First-principles data

N on Si's site near the interface of pseudomorphic Si0.75Ge0.25 on Si(001), 7.2 Å into the Si from interface 1, at a site bonded to 4 Si, Fermi level at the VBM of Si0.75Ge0.25, against N2 molecules and Si by HSE (remark: one site in one model; not checked against measurements) -> defect formation energy in charge state +1 1.51 eV, defect formation energy in charge state 0 1.71 eV, defect formation energy in charge state -1 2.34 eV
Mn6/Cu(100), lowest heaped or upright form by r2SCAN+rVV10 -> shortest Mn-Mn distance in the cluster 2.60 Å, minimum distance to surface Cu atoms 2.46 Å, overall charge state of the cluster from Bader charge analysis 1.88 e, net spin magnetisation of the cluster by Hirshfeld partitioning 9.7 μ_B, adhesion energy relative to the free cluster frozen in its supported geometry (positive = bound) 11.40 eV
oxidative attack of HO2⁻ on the Si–Si bond of the SiF3–SiH2OH cluster model of Si in water, 3 further explicit waters, etchant at 1 mol/L, multistep oxidation by LC-ωPBE-D3(BJ)/SMD//B3LYP-D4 (remark: this method missed its lab check; the change with temperature is unreliable) -> log10(k_Eyring/s⁻¹) per bond at 80 °C with 1 mol/L etchant 3.4
As1 Nb1 (I41md, tetragonal), isolated 1.73 nm thick (100) slab, 10 atomic layers, 300 K, current along [010] by PBEsol on rescaled r2SCAN geometries (remark: not checked against measurements; functionals differ widely on its moments; very sensitive to the Fermi level) -> Sharvin conductance per unit width with E_F shifted by -0.2 eV 7.39 G₀/nm, Sharvin conductance per unit width with E_F shifted by -0.1 eV 6.26 G₀/nm, Sharvin conductance per unit width with E_F shifted by +0.1 eV 4.22 G₀/nm, Sharvin conductance per unit width with E_F shifted by +0.2 eV 4.21 G₀/nm
N on Ge's site near the interface of pseudomorphic Si0.5Ge0.5 on Si(001), 3.1 Å into the Si0.5Ge0.5 from interface 1 by r²SCAN (remark: one site in one model; the same calculation in HSE06 missed its lab check) -> trap energy E_T − E_V for the 0/-1 transition, with respect to the Si0.5Ge0.5 valence band 0.12 eV
pristine (2×2) adatom–rest-atom Si(111) slab after HF adsorption at 2.0 per nm², 1.53 nm² cell by r2SCAN+rVV10 (remark: a rebuilt layer, which a real surface needn't reach; this method missed its lab check on level shifts) -> surface-modification-induced change in vacuum level relative to the electrostatic potential at the slab center 0.24 eV
Al1 N1 (P63mc, hexagonal), Mg_i at the mixed-type threading dislocation (b = a+c), Burgers vector 1/3⟨11-23⟩, line along [0001], glide plane (1-100), lowest core structure found, one defect per 10.0 Å of line by HSE06 on r2SCAN geometries (remark: the same calculation in r2SCAN missed its lab check in Si; the core shifts or is rebuilt, so it depends on the defects' spacing; may not be converged with the cell's size) -> defect–dislocation interaction energy, attraction counted as positive, Fermi energy 1.35 eV above the valence band edge 3.60 eV, defect–dislocation interaction energy, attraction counted as positive, Fermi energy 4.15 eV above the valence band edge 9.12 eV
amorphous InGaZnO4 (cooled at 3 K/ps), In atom (neighbours O at 2.17, 2.17, 2.20, 2.20 and 2.20 Å; H at 1.94 Å; nearest metal Zn at 2.99 Å; 1.94 Å from the defect) at an O vacancy holding one H (charge 0; as H on metal; the missing O was bonded to 2 In and 1 Ga; nearest metals Ga at 1.7 Å, In at 2.0 Å, In at 2.4 Å, Ga at 3.3 Å and Zn at 3.4 Å) by r²SCAN (remark: not checked against measurements; a learned potential made the glass; it may ionize in a larger cell; this method's Ga and In couplings were 30 to 70% too small in two measured radicals; the isotropic part lacks core polarization; this form is never the stable one in HSE06) -> ¹¹⁵In isotropic hyperfine coupling constant 503 MHz, weakest principal hyperfine coupling to the indium-115 nucleus 484 MHz, intermediate-magnitude principal value of the ¹¹⁵In hyperfine tensor 486 MHz, A_max(¹¹⁵In) (hyperfine principal value of largest magnitude) 541 MHz
amorphous In-Ga oxide (In:Ga = 2:1), Ga atom (with a share of the trapped electrons; neighbours O at 1.82, 1.95 and 2.02 Å; nearest metal Ga at 2.49 Å; 2.31 Å from the defect) at an O vacancy holding one H (charge -1; as H on metal; the missing O was bonded to 2 In and 2 Ga; nearest metals In at 1.9 Å, Ga at 2.1 Å, In at 2.2 Å, Ga at 2.3 Å and Ga at 3.4 Å) by r2SCAN ΔSCF (remark: not checked against measurements; a learned potential made the glass; it may ionize in a larger cell; metals trap two of the electrons, and in HSE06 such forms are almost never as stable as charge +1; includes a lasting rearrangement of the glass; without the cell's charged background, about 0.2 eV higher per unit of positive charge) -> Ga 2p core-level binding energy shift relative to the Ga average in the defect-free film -0.49 eV
6-layer MoS2 slab with layer registry AbA BcB CaC AbA BcB AbA, anions in capitals, sites lettered from the bottom, anions in capitals by rev-vdW-DF2 with spin-orbit coupling (remark: not checked against measurements) -> share of the CBM partial charge density in layer 5 from the bottom 2 %, share of the CBM partial charge density in layer 6 from the bottom 0.00 %
non-crystalline In–Ga–Zn oxide with [In]:[Ga]:[Zn] = 1:3:6, 14 non-hydroxyl O atoms (those within 4 Å of the defect) at interstitial H (charge +1; as a hydroxyl; nearest metals Ga at 2.4 Å, Ga at 2.5 Å, Zn at 2.6 Å, Zn at 2.7 Å and Ga at 2.9 Å) by r²SCAN (remark: not checked against measurements; a learned potential made the glass; without the cell's charged background, about 0.2 eV higher per unit of positive charge) -> initial-state ⟨E_B(defect) − E_B(no defect)⟩ for the O 1s level of the same atoms 0.21 eV
reactant complex of the gas-phase reaction HfCp2Cl2 + Si(NH2)4 → Hf(NHSi(NH2)3)Cp2Cl + HCl, singlet; second reactant: a molecular model of an amino group; surface modeled: silicon nitride by PBE0-D3(BJ)//ωB97X-D3(BJ) (remark: not checked against measurements) -> ΔH(298 K) relative to separated reactants -29.0 kJ mol⁻¹
amorphous indium-gallium oxide (3:1 In:Ga), O atom (bonded to 3 In and 1 Ga at 1.88 to 2.29 Å), defect-free, quenched sample 5 by r2SCAN with semicore states (remark: such values missed their lab check; a learned potential made the glass) -> C_Q(¹⁷O) 1.76 MHz
zinc-blende GaAs (F-43m, cubic), Cr atom occupying a Ga lattice site, charge 0, spin 3/2, about C3v symmetry, nucleus: As with 3 Ga at 2.44 to 2.47 Å and 1 Cr at 2.46 Å, 2.46 Å from the atom with the most spin, mean of 3 alike by PBEsol on HSE06 geometries -> eQV_zz/h at the ⁷⁵As nucleus -48.0 MHz, Voronoi spin population of the atom -0.077 electrons
amorphous gallium-zinc oxide (5:1 Ga:Zn), O atom (bonded to 3 Ga and 1 Zn; to 2 Ga and 1 Zn without the defect; 3.37 Å from the defect) at interstitial H (charge +1; as a hydroxyl; nearest metals Ga at 2.3 Å, Ga at 2.8 Å, Ga at 2.9 Å, Zn at 2.9 Å and Ga at 3.1 Å) by r²SCAN (remark: not checked against measurements; a learned potential made the glass; without the cell's charged background, about 0.2 eV higher per unit of positive charge; with the core hole its sign may differ) -> initial-state O 1s core-level shift (CLS) from the mean O binding energy in the defect-free film -0.13 eV, initial-state chemical shift of the O 1s XPS binding energy from the same atom's defect-free value 0.19 eV
monoclinic ZrO2, Ga atom occupying a Zr lattice site paired with a Cl atom occupying an O lattice site, charge 0, on the O site with 3 Zr at 2.05 to 2.16 Å by r²SCAN (remark: such values missed their lab check, which had only other elements) -> initial-state Zr 3d BE shift vs. the perfect crystal (avg. of 2 atoms, 3.2 Å from defect center) -0.04 eV, initial-state ΔBE(Zr 3d) vs. defect-free crystal (single atom at r = 3.5 Å from defect center) 0.09 eV
anatase TiO2 with 1 V for Ti and 1 N for O in 16 formula units, lowest arrangement found, stress-free, space group Pm by r2SCAN+rVV10 (remark: not checked against measurements) -> effective number of neighbours coordinating vanadium 4.5, largest deviation of V from its ideal lattice site 0.26 Å, largest deviation of O from its ideal lattice site 0.07 Å, largest deviation of N from its ideal lattice site 0.14 Å
F-terminated amorphous Al2O3 (7.2 F nm⁻²), C atom (bonded to 2 O) of intact adsorbed CO2, coverage 0.90 per nm² by r2SCAN+rVV10 (remark: one small patch, and a learned potential made the glass; the surface is metastable, as it has a lower form) -> d_min(C–O) 1.14 Å, longest C-O bond distance 1.18 Å, height along the surface normal, measured from the adsorbate-free slab's topmost heavy atom 1.0 Å
product complex of the vapor-phase ligand redistribution Ti(CH3)3I + Al(CH3)3 → Ti(CH3)4 + Al(CH3)2I, singlet by r2SCAN-D4//ωB97X-D3(BJ) (remark: not checked against measurements) -> ΔH(298 K) relative to separated reactants -18.6 kJ mol⁻¹
diffusion of H in bulk bcc W by r²SCAN (remark: this method missed its lab check) -> Q_d, including any defect formation 0.22 eV
sublimation 1/2 Bi2(Et)4(s) → BiC4H10(g), molecular crystal, space group P21/c, 2 formula units per primitive cell by rev-vdW-DF2 (remark: this method missed its lab check on differences between like compounds) -> zero-point energy contribution to the sublimation enthalpy -3.3 kJ mol⁻¹
amorphous SiC:H with a hydrogen content of 42 at.% (simulation cell Si40C44H60), reaction Si-C + H2S → Si-SH + H-C of one molecule with one Si-C bond, at one 1.88 Å bond picked as typical, with the attacked Si bonded to 4 C, and the leaving C to 2 H and 2 Si at angles of 107°, 108° and 111° to the bond by r2SCAN on r2SCAN+rVV10 geometries (remark: the same calculation in r2SCAN+rVV10 missed its lab check on reaction energies; the glass is a bond-switching model) -> energy of the product minus that of the free molecule plus the empty glass 2.01 eV
non-crystalline In–Ga–Zn oxide with [In]:[Ga]:[Zn] = 1:1:2, O atom (bonded to 1 In, 2 Ga and 1 Zn; 3.49 Å from the defect) at interstitial H (charge -1; as H on metal; nearest metals Ga at 1.7 Å, Zn at 1.8 Å, Zn at 2.3 Å, Ga at 2.4 Å and Ga at 3.5 Å) by r²SCAN (remark: such values missed their lab check; a learned potential made the glass; usually not the lowest form at this charge; the sign means little, as η is near 1) -> C_Q(¹⁷O) -2.03 MHz, EFG asymmetry parameter η 0.91
Be-Hf co-doped wurtzite AlN with 12.5% Be and 12.5% Hf on the cation sites, stress-free, one quasi-random Al36Be6Hf6N48 cell, uniform polarization reversal through the layered hexagonal structure by HSE06 on r2SCAN+rVV10 geometries (remark: not checked against measurements) -> polarization switching barrier 165.5 meV per formula unit
monoclinic Ga2O3, interstitial H paired with a C atom occupying an O lattice site, on the O site with 3 Ga neighbours at a mean 1.91 Å, net spin 1 μB at charge 0 and 0 μB at charge -1 by HSE (remark: one charge is never the lowest (negative U); such energies were too low in their lab check) -> vertical emission energy for radiative electron capture at charge state 0 0.60 eV, vertical optical transition energy for electron ionization at q = -1 2.84 eV
the aqueous cleavage of the Si-Ge bond of Si(GeH3)(OH)2-GeH3 (a cluster model of SiGe) by OH⁻, 4 further explicit waters, etchant at 1 mol/L, associative path by LC-ωPBE-D3(BJ)/SMD//B3LYP-D4 (remark: this method missed its lab check; in ωB97M-V/SMD it lies below a neighboring minimum, so is no barrier from that side) -> Gibbs energy at 25 °C of the second transition state, where the silicon–germanium bond breaks, referenced to infinitely separated reactants 21.2 kJ mol⁻¹
Mg replacing Co at the coincident-site interface formed by Si-terminated CoSi2(111) and N-terminated WC-type TaN(0001), one solute atom per 0.86 nm², matched at 7:12 surface cells, rotated by 10.9°, TaN strained by -2.2% and -2.2% by r²SCAN (remark: this method missed its lab check; an idealized interface, with no sites tried inside the TaN; may depend strongly on the coverage; a lower structure may exist; the clean interface may be only metastable; the conductor would break within itself first; the fracture surfaces are metastable) -> solute-induced change in the work of separation per solute atom in the Rice-Wang model, solute on the CoSi2 side after fracture (negative = embrittling) 0.67 eV, ΔW_sep/A, solute on the CoSi2 fracture surface 0.13 J m-2
oxidative addition Rh(CH2CHCH2)(CO)2(g) + N2H4(g) → Rh(CH2CHCH2)(NH2)2(CO)2(g) by PBE0-D3(BJ)//ωB97X-D3(BJ) (remark: the same calculation in ωB97M-V missed its lab check on activation energies; spin-contaminated) -> singlet TS enthalpy relative to isolated reactants (T = 298 K) 191.6 kJ mol⁻¹
tetragonal SrTiO3, Sc atom occupying a Ti lattice site paired with a Sc atom occupying a Ti lattice site, charge 0 by r²SCAN (remark: such values missed their lab check) -> initial-state ΔBE(O 1s) vs. defect-free crystal (single atom at r = 0.5 Å from defect center) -0.72 eV, initial-state ΔBE(O 1s) vs. defect-free crystal (single atom at r = 2.6 Å from defect center) -0.13 eV, initial-state ΔBE(O 1s) vs. defect-free crystal (single atom at r = 2.7 Å from defect center) -0.16 eV, initial-state O 1s BE shift vs. pristine bulk (one atom at 2.8 Å from the defect center, lower-valued of 2 distinct environments there) -0.21 eV, O 1s BE shift vs. defect-free bulk in the initial-state approximation (single atom 2.8 Å from the defect centre, higher-valued of 2 environments at this distance) -0.15 eV, initial-state O 1s BE shift vs. the perfect crystal (avg. of 2 atoms, 2.9 Å from defect center) -0.17 eV
dissociation of adsorbed cyclo[CH(SiH2)CHCHCHCH] into adsorbed cyclo[CH(SiH)CHCHCHCH] and adsorbed H on the Si-terminated (210) surface of HfSi (cell axes ordered b < c < a) by harmonic transition-state theory on r2SCAN+rVV10//rev-vdW-DF2 (remark: the same calculation in rev-vdW-DF2 missed its lab check on barriers) -> log10(k_1/s⁻¹), forward step, T = 200 °C 10.3, log10(k_1/s⁻¹), forward step, T = 300 °C 11.0, log10(k_1/s⁻¹), forward step, T = 400 °C 11.4, log10(k_rev/s⁻¹) at 300 °C, per site at unit coverages 9.6
the gas-phase oxidative addition Co(CO)2(NO) + HBr → CoHBr(CO)2(NO) by ωB97M-V//ωB97X-D3(BJ) (remark: this method missed its lab check on transition metals' reaction enthalpies; spin-contaminated; the path may end in a higher isomer of the product) -> enthalpy change from reactants to products at 298 K -44.6 kJ mol⁻¹, Gibbs free energy change for the reaction at 100 °C and 1 bar 12.1 kJ mol⁻¹, Gibbs free energy change for the reaction at 200 °C and 1 bar 27.9 kJ mol⁻¹, Gibbs free energy change for the reaction at 300 °C and 1 bar 43.7 kJ mol⁻¹, Gibbs free energy change for the reaction at 400 °C and 1 bar 59.4 kJ mol⁻¹
amorphous Ga-Zn oxide (Ga:Zn = 2:1), Ga atom (bonded to 4 O; 3.28 Å from the defect) at an O vacancy holding two H (charge 0; as two H on metals; the missing O was bonded to 2 Ga and 1 Zn; nearest metals Ga at 1.7 Å, Ga at 1.9 Å, Zn at 2.0 Å, Zn at 3.0 Å and Ga at 3.1 Å) by LAK on r2SCAN geometries (remark: such values missed their lab check; a learned potential made the glass) -> ⁷¹Ga quadrupole coupling C_Q (eQV_zz/h) -16.5 MHz